{"compound": "GaN", "system": "Si–vacancy complex (Si(Ga)–Vac(Ga)), charge 0, spin 1, about C1 symmetry, nucleus: Ga with 4 N at 1.93 to 1.95 Å, 1.93 Å from the atom with the most spin", "method": "HSE06", "remark": "the ground state is unsure; the isotropic part lacks core polarization", "isotropic hf interaction constant a of ⁶⁹Ga [MHz]": -48.4, "⁶⁹Ga anisotropic hyperfine parameter b (A∥ = a + 2b) [MHz]": 1.79}